Compound & Case & Method & Remark & Result \\
\hline
Sr + In system (two neutral atoms in free space) & energy: CM frame, scattering: classical, potential: repulsive part, state: lowest found & scalar-relativistic MP2 & not checked against measurements & MTCS at 100 eV 5.27 Å²; MTCS at 300 eV 3.23 Å²; MTCS at 1000 eV 1.81 Å²; MTCS at 3000 eV 0.954 Å² \\
an isolated pair of neutral O atoms & lowest electronic state found, classical scattering by the repulsive part of the potential, by centre-of-mass energy & scalar-relativistic MP2 & not checked against measurements; less sure, as one determinant describes the pair poorly; the basis may hold a barely bound electron too tightly & MTCS at 100 eV 1.22 Å²; MTCS at 300 eV 0.696 Å²; MTCS at 1000 eV 0.295 Å²; MTCS at 3000 eV 0.101 Å² \\
Ca + La system (two neutral atoms in free space) & energy: CM frame, scattering: classical, potential: repulsive part, state: lowest found & scalar-relativistic r2SCAN & not checked against measurements & MTCS at 100 eV 4.82 Å²; MTCS at 300 eV 2.89 Å²; MTCS at 1000 eV 1.46 Å²; MTCS at 3000 eV 0.739 Å² \\
K + La system (two neutral atoms in free space) & energy: CM frame, scattering: classical, potential: repulsive part, state: lowest found & scalar-relativistic CCSD(T) & not checked against measurements; less sure, as one determinant describes the pair poorly & MTCS at 3000 eV 0.725 Å² \\
Co + Bi system (two neutral atoms in free space) & energy: CM frame, scattering: classical, potential: repulsive part, state: lowest found & scalar-relativistic ωB97M-V & not checked against measurements & MTCS at 100 eV 4.78 Å²; MTCS at 300 eV 3.06 Å²; MTCS at 1000 eV 1.70 Å²; MTCS at 3000 eV 0.939 Å² \\
an isolated pair of neutral Ga atoms & lowest electronic state found, classical scattering by the repulsive part of the potential, by centre-of-mass energy & scalar-relativistic PBE0 & not checked against measurements & MTCS at 100 eV 3.66 Å²; MTCS at 300 eV 2.33 Å²; MTCS at 1000 eV 1.27 Å²; MTCS at 3000 eV 0.646 Å² \\
Mn + W system (two neutral atoms in free space) & energy: CM frame, scattering: classical, potential: repulsive part, state: lowest found & scalar-relativistic PBE0 & not checked against measurements & MTCS at 100 eV 3.81 Å²; MTCS at 300 eV 2.56 Å²; MTCS at 1000 eV 1.52 Å²; MTCS at 3000 eV 0.840 Å² \\
O + Cl system (two neutral atoms in free space) & energy: CM frame, scattering: classical, potential: repulsive part, state: lowest found & scalar-relativistic LDA & not checked against measurements & MTCS at 100 eV 1.98 Å²; MTCS at 300 eV 1.19 Å²; MTCS at 1000 eV 0.502 Å²; MTCS at 3000 eV 0.200 Å² \\
Cl + La system (two neutral atoms in free space) & energy: CM frame, scattering: classical, potential: repulsive part, state: lowest found & scalar-relativistic ωB97M-V & not checked against measurements & MTCS at 100 eV 4.75 Å²; MTCS at 300 eV 2.84 Å²; MTCS at 1000 eV 1.39 Å²; MTCS at 3000 eV 0.680 Å² \\
Mo + Pb system (two neutral atoms in free space) & energy: CM frame, scattering: classical, potential: repulsive part, state: lowest found & scalar-relativistic MP2 & not checked against measurements & MTCS at 100 eV 5.73 Å²; MTCS at 300 eV 3.65 Å²; MTCS at 1000 eV 2.10 Å²; MTCS at 3000 eV 1.17 Å² \\
an isolated pair of neutral K and Cr atoms & lowest electronic state found, classical scattering by the repulsive part of the potential, by centre-of-mass energy & scalar-relativistic CCSD(T) & not checked against measurements; less sure, as one determinant describes the pair poorly & MTCS at 100 eV 3.30 Å²; MTCS at 300 eV 1.88 Å²; MTCS at 1000 eV 0.960 Å²; MTCS at 3000 eV 0.447 Å² \\
isolated neutral Bi–Bi diatomic system & energy: CM frame, scattering: classical, potential: repulsive part, state: lowest found & scalar-relativistic ωB97M-V & not checked against measurements & MTCS at 100 eV 6.56 Å²; MTCS at 300 eV 4.39 Å²; MTCS at 1000 eV 2.62 Å²; MTCS at 3000 eV 1.49 Å² \\
O + Ge system (two neutral atoms in free space) & energy: CM frame, scattering: classical, potential: repulsive part, state: lowest found & scalar-relativistic CCSD(T) & not checked against measurements & MTCS at 100 eV 2.41 Å²; MTCS at 300 eV 1.40 Å²; MTCS at 1000 eV 0.658 Å²; MTCS at 3000 eV 0.296 Å² \\
an isolated pair of neutral Y and Zr atoms & lowest electronic state found, classical scattering by the repulsive part of the potential, by centre-of-mass energy & scalar-relativistic LDA & not checked against measurements & MTCS at 100 eV 4.82 Å²; MTCS at 300 eV 3.07 Å²; MTCS at 1000 eV 1.65 Å²; MTCS at 3000 eV 0.856 Å² \\
an isolated pair of neutral He and Be atoms & lowest electronic state found, classical scattering by the repulsive part of the potential, by centre-of-mass energy & scalar-relativistic r2SCAN & not checked against measurements & MTCS at 100 eV 0.545 Å²; MTCS at 300 eV 0.187 Å²; MTCS at 1000 eV 0.0422 Å² \\
Be + Zn system (two neutral atoms in free space) & energy: CM frame, scattering: classical, potential: repulsive part, state: lowest found & scalar-relativistic r2SCAN & not checked against measurements & MTCS at 100 eV 1.79 Å²; MTCS at 300 eV 0.948 Å²; MTCS at 1000 eV 0.396 Å²; MTCS at 3000 eV 0.156 Å² \\
an isolated pair of neutral B and Lu atoms & lowest electronic state found, classical scattering by the repulsive part of the potential, by centre-of-mass energy & scalar-relativistic MP2 & not checked against measurements & MTCS at 100 eV 2.46 Å²; MTCS at 300 eV 1.44 Å²; MTCS at 1000 eV 0.690 Å²; MTCS at 3000 eV 0.315 Å² \\
Y + Cd system (two neutral atoms in free space) & energy: CM frame, scattering: classical, potential: repulsive part, state: lowest found & scalar-relativistic r2SCAN & not checked against measurements & MTCS at 100 eV 5.06 Å²; MTCS at 300 eV 3.17 Å²; MTCS at 1000 eV 1.80 Å²; MTCS at 3000 eV 0.955 Å² \\
an isolated pair of neutral Fe and Y atoms & lowest electronic state found, classical scattering by the repulsive part of the potential, by centre-of-mass energy & scalar-relativistic PBE0 & not checked against measurements & MTCS at 100 eV 3.56 Å²; MTCS at 300 eV 2.33 Å²; MTCS at 1000 eV 1.34 Å²; MTCS at 3000 eV 0.687 Å² \\
an isolated pair of neutral H atoms & lowest electronic state found, classical scattering by the repulsive part of the potential, by centre-of-mass energy & scalar-relativistic PBE0 & not checked against measurements & MTCS at 100 eV 0.0539 Å² \\
an isolated pair of neutral F and Fe atoms & lowest electronic state found, classical scattering by the repulsive part of the potential, by centre-of-mass energy & scalar-relativistic CCSD(T) & not checked against measurements & MTCS at 100 eV 2.20 Å²; MTCS at 300 eV 1.24 Å²; MTCS at 1000 eV 0.620 Å²; MTCS at 3000 eV 0.277 Å² \\
Ne + Xe system (two neutral atoms in free space) & energy: CM frame, scattering: classical, potential: repulsive part, state: lowest found & scalar-relativistic PBE0 & the same calculation in r2SCAN missed its lab check on noble gases' repulsion below 80 eV & MTCS at 100 eV 3.61 Å²; MTCS at 300 eV 2.16 Å²; MTCS at 1000 eV 1.06 Å²; MTCS at 3000 eV 0.494 Å² \\
He + Br system (two neutral atoms in free space) & energy: CM frame, scattering: classical, potential: repulsive part, state: lowest found & scalar-relativistic MP2 & not checked against measurements & MTCS at 100 eV 1.45 Å²; MTCS at 300 eV 0.711 Å²; MTCS at 1000 eV 0.263 Å²; MTCS at 3000 eV 0.0938 Å² \\
Zn + Ag system (two neutral atoms in free space) & energy: CM frame, scattering: classical, potential: repulsive part, state: lowest found & scalar-relativistic LDA & not checked against measurements & MTCS at 100 eV 4.32 Å²; MTCS at 300 eV 2.74 Å²; MTCS at 1000 eV 1.48 Å²; MTCS at 3000 eV 0.798 Å² \\